[r2SCAN+U shifted to the HSE06 gap] NaMoSiO5 (space group C2/c): refractive index along the c axis at 589 nm = 1.48, refractive index at 589 nm normal to the bc plane = 2.01, real part of the refractive index for E ∥ b at 589 nm = 2.03
[r2SCAN+U+rVV10] YbCoO2H2Cl2 (space group Pm, no. 6): Yb spin moment magnitude (with SOC) = 0.20 μ_B, net μ_spin (SOC) = 2.68 μB per formula unit